Calculated properties

Ca₈PtIn₂ intermetallic (C2/m, #12), (001) slab, film thickness 13.5 Å by PBEsol -> density of states within about 0.2 eV of the Fermi level 1.061 states/eV per atom
Y5RhAu4 (P4/mmm), (110) surface, 9.9 Å film by r2SCAN (remark: doubtful) -> density of states within about 0.2 eV of the Fermi level 0.695 states/eV per atom
nickel monosilicide (Pmmn, #59), (100) slab, film thickness 5.9 Å by r2SCAN -> density of states within about 0.2 eV of the Fermi level 0.347 states/eV per atom
Au3Ag2In2 (C2/m), (100) surface, 11.8 Å film by r2SCAN -> density of states within about 0.2 eV of the Fermi level 0.264 states/eV per atom
Sc4IrNi2 (R-3m), (0001) surface, 21.5 Å film by LDA -> density of states within about 0.2 eV of the Fermi level 0.567 states/eV per atom
AuCu₃Al₂ intermetallic (I4₁/amd, #141), (001) slab, film thickness 17.2 Å by HSE12s -> density of states within about 0.2 eV of the Fermi level 0.241 states/eV per atom
titanium arsenide Ti₂As, (001) surface slab, thickness ≈ 14 Å by r2SCAN -> density of states within about 0.2 eV of the Fermi level 0.980 states/eV per atom
CoPd4Ni3 (P3m1), (11-20) surface, 3.9 Å film by HSE06 -> density of states within about 0.2 eV of the Fermi level 0.174 states/eV per atom, spin polarisation near the Fermi level -5.35 %, largest spin moment on one atom 2.313 μB
Ta₂WCu intermetallic (P4/mmm, #123), (110) slab, film thickness 9.2 Å by r2SCAN+SOC -> density of states within about 0.2 eV of the Fermi level 0.788 states/eV per atom
HfZrCS (R3m, #160), (112̄0) slab, film thickness 10.1 Å by HISS -> density of states within about 0.2 eV of the Fermi level 0.232 states/eV per atom
Ca₄La intermetallic (R3̄m, #166), (112̄0) slab, film thickness 3.8 Å by vdW-DF-C09 -> density of states within about 0.2 eV of the Fermi level 1.562 states/eV per atom
NiAuSn₄ intermetallic (P4/mmm, #123), (101) slab, film thickness 11.2 Å by r2SCAN (remark: doubtful) -> density of states within about 0.2 eV of the Fermi level 0.433 states/eV per atom
niobium disulfide (P6̄m2, #187), 2D form, 1L nanosheet by vdW-DF-C09 -> density of states within about 0.2 eV of the Fermi level 0.905 states/eV per atom
dititanium nitride (P3̄1m, #162), (101̄1) slab, film thickness 12.9 Å by LDA -> density of states within about 0.2 eV of the Fermi level 0.929 states/eV per atom
BaPdP, (11-20) film, about 8 Å thick (on the ordered crystal's own axes), with Sr for the outermost Ba by PBEsol -> density of states within about 0.2 eV of the Fermi level 0.758 states/eV per atom
scandium iron arsenide ScFe₄As₂ (P4₂/mnm, #136), (100) slab, film thickness 10.4 Å by PBEsol -> density of states within about 0.2 eV of the Fermi level 0.983 states/eV per atom, spin polarisation near the Fermi level 14.33 %, largest spin moment on one atom 2.419 μB
Mg₃RhAg₂ intermetallic (P3̄m1, #164), (101̄0) slab, film thickness 3.9 Å by mTASK -> density of states within about 0.2 eV of the Fermi level 0.325 states/eV per atom
Mg2LaZn2 (I4/mmm), (100) surface, 4.3 Å film by HSE12 -> density of states within about 0.2 eV of the Fermi level 0.722 states/eV per atom
Fe2NiGa (I4/mmm), (100) surface, 3.5 Å film by BEEF-vdW -> density of states within about 0.2 eV of the Fermi level 0.985 states/eV per atom, spin polarisation near the Fermi level -58.10 %, largest spin moment on one atom 2.555 μB
Mg₂Sc₂Pt₃ intermetallic (R3̄m, #166), (101̄1) slab, film thickness 11.6 Å by HSE06 -> density of states within about 0.2 eV of the Fermi level 0.408 states/eV per atom
LaPd7As2 (I4/mmm), (100) surface, 6.2 Å film by r2SCAN -> density of states within about 0.2 eV of the Fermi level 0.446 states/eV per atom
CeO (Fm-3m), (001) surface, 7.4 Å film by GAM -> density of states within about 0.2 eV of the Fermi level 6.059 states/eV per atom
lanthanum iron aluminum carbide La₂Fe₂Al₂C (C2/m, #12), (010) slab, film thickness 8.4 Å by PBEsol -> density of states within about 0.2 eV of the Fermi level 0.977 states/eV per atom
SrMg2Y (P4/mmm), (110) surface, 11.1 Å film by HSE06 -> density of states within about 0.2 eV of the Fermi level 0.772 states/eV per atom